monoclinic PuNa5O6 [C2/m] by DFT (r2SCAN) => ΔE_hull 0.0 meV/atom, crystal binding energy relative to isolated atoms 4.30 eV/atom, crystallographic density Dx 4.95 g/cm^3, energy of formation including the spin-orbit interaction -2.220 eV/atom
GeAsS [Pnna] by r²SCAN+rVV10 => ΔE_hull 0.0 meV/atom, crystal binding energy relative to isolated atoms 3.65 eV/atom, crystallographic density Dx 4.12 g/cm^3
tetragonal CoCa2Si2O7 [P-42_1m] by r²SCAN+U => ΔE_hull 15 meV/atom, crystallographic density Dx 3.33 g/cm^3
tetragonal CuLaSrO4 [I4mm] by DFT (r2SCAN) => ΔE_hull 0.0 meV/atom, crystal binding energy relative to isolated atoms 5.50 eV/atom, crystallographic density Dx 6.41 g/cm^3
monoclinic ZrSe2O6 [P2_1/c] by DFT (r2SCAN) => ΔE_hull 0.0 meV/atom, crystal binding energy relative to isolated atoms 4.87 eV/atom, crystallographic density Dx 4.00 g/cm^3 [measured: ZrSe2O6 (phase not stated): density = 4.3 g/cm³]
orthorhombic CdTlCl3 [Pnma] by r²SCAN+rVV10 => ΔE_hull 0.0 meV/atom, crystal binding energy relative to isolated atoms 2.90 eV/atom, crystallographic density Dx 5.46 g/cm^3, energy of formation including the spin-orbit interaction -1.342 eV/atom [measured: CdTlCl3 (phase not stated): density = 5.31 g/cm³]
cubic LaCa3P3 [P2_13] by DFT (r2SCAN) => ΔE_hull 0.0 meV/atom, crystal binding energy relative to isolated atoms 4.39 eV/atom, crystallographic density Dx 3.38 g/cm^3
orthorhombic SnAlCuS4 [Imma] by DFT (r2SCAN) => ΔE_hull 0.0 meV/atom, crystal binding energy relative to isolated atoms 3.99 eV/atom, crystallographic density Dx 4.22 g/cm^3, energy of formation including the spin-orbit interaction -0.767 eV/atom [measured: SnAlCuS4 (α, cubic): density = 4.08 g/cm³ (direct density measurement)]